At the DFT-LDA level, the (10-10) face of Ge3Sn (#164) (10.8 Å film, hydrogen-capped) shows an E_vac − E_VBM of 4.03 eV. At the DFT (r2SCAN) level, the (010) surface of Y2Sc3AlN6 (C2/m) (14.6 Å film) shows an E_vac − E_VBM of 2.89 eV. According to hybrid DFT (HSE06), a (11-20) slab of AsPSiZn (about 8 Å thick (on the ordered crystal's own axes), with Bi for the outermost As) has an E_vac − E_VBM of 4.21 eV. According to B3LYP, the (11-20) surface of InGaAsSb (P3m1) (10.7 Å film) has an E_vac − E_VBM of 5.25 eV. According to DFT (PBEsol), the (010) surface of InGa2P3 (Imm2) (5.9 Å film) has an E_vac − E_VBM of 5.35 eV. At the DFT (PBEsol) level, the (001) face of AlO4Ta (#12) (18.5 Å film) shows an E_vac − E_VBM of 6.90 eV. At the PBE+D3 level, the (110) surface of MgGeAs2 (I-42d) (10.6 Å film) shows an E_vac − E_VBM of 5.18 eV. According to hybrid DFT (HSE06), the (11-20) face of β-ClCu (5.6 Å film) has an E_vac − E_VBM of 6.66 eV. At the DFT (PBE) level, a free-standing 2D crystal of Ge2SeTe shows an E_vac − E_VBM of 4.34 eV. At the HSE06@PBE level, a free-standing 2D crystal of Ga5InSe6 (#8) (1 layer) (remark: doubtful) shows an E_vac − E_VBM of 6.24 eV. According to DFT-LDA, the (100) face of S3Se2Zn5 (#5) (13.0 Å film) has an E_vac − E_VBM of 5.70 eV. According to DFT (PBE), the (11-20) surface of TiO2 (P6222) (9.5 Å film) has an E_vac − E_VBM of 7.20 eV. In the lab, TiO2 (anatase, I41/amd) shows an ionisation energy of 7.3 eV (valence band maximum relative to vacuum). At the vdW-DF-cx level, the (010) face of O4SiTi (#65) (12.6 Å film) shows an E_vac − E_VBM of 7.67 eV. According to PBE+D3, the (11-20) face of HgSeTeZn (#156) (6.5 Å film) has an E_vac − E_VBM of 5.50 eV. At the DFT (r2SCAN) level, the (010) face of Lu2N3Y (#71) (9.6 Å film) shows an E_vac − E_VBM of 3.22 eV. According to LAK, the (10-10) face of wurtzite MgS (3.5 Å film) has an E_vac − E_VBM of 6.65 eV. At the RPBE level, the (001) surface of TiGe2O6 (C2) (17.3 Å film) shows an E_vac − E_VBM of 8.20 eV. According to HSE06@PBE, the (100) surface of theta-Al2O3 (C2/m) (11.6 Å film) has an E_vac − E_VBM of 8.31 eV. According to rVV10, a free-standing 2D crystal of MoTe4W (#8) (1 layer) has an E_vac − E_VBM of 4.92 eV. At the hybrid DFT (HSE06) level, the (11-20) face of Al4AsP2Sb (#160) (4.1 Å film) shows an E_vac − E_VBM of 6.11 eV. According to DFT (PBE), the (0001) face of alpha-quartz GeO2 (#154) (5.8 Å film) has an E_vac − E_VBM of 8.16 eV. At the DFT (PBE) level, the (100) surface of Sc3Al2N5 (C2/m) (13.3 Å film) shows an E_vac − E_VBM of 4.96 eV. At the HSE06@PBE level, the (10-10) face of wurtzite AsGa (#186) (6.9 Å film) shows an E_vac − E_VBM of 5.34 eV. Experimentally, AsGa (F-43m) has an ionisation energy of 5.5 eV (sum of gap and electron affinity). According to DFT (r2SCAN), the (11-20) surface of In2PAs (R3m) (6.4 Å film) has an E_vac − E_VBM of 5.28 eV. According to optB88-vdW, a sheet of Cu2WS4 (P-42m) (4 layers) has an E_vac − E_VBM of 5.96 eV. At the DFT (r2SCAN) level, the (100) surface of ZrTiO4 (C2/m) (10.1 Å film) shows an E_vac − E_VBM of 6.23 eV. According to HSE03, Si_Al in a sheet of AlCl3 (1 in 8) has an E_vac − E_VBM of 5.71 eV. According to PW91, the (110) face of zinc-blende AlAs (6.1 Å film) has an E_vac − E_VBM of 5.41 eV. Experimentally, AlAs (F-43m) has an ionisation energy of 6 eV. According to DFT-LDA, the (010) surface of SnSi2Ge3 (Imm2) (6.1 Å film, hydrogen-capped) has an E_vac − E_VBM of 4.12 eV. At the hybrid DFT (HSE06) level, a sheet of ZrSn3Se8 (P-3m1) (1 layer) shows an E_vac − E_VBM of 6.62 eV. At the DFT (PBEsol) level, the (100) face of Al3B2P5 (#44) (3.6 Å film) shows an E_vac − E_VBM of 5.66 eV. At the HSE06@PBE level, the (100) face of Al5As3P2 (#44) (4.0 Å film) shows an E_vac − E_VBM of 6.24 eV.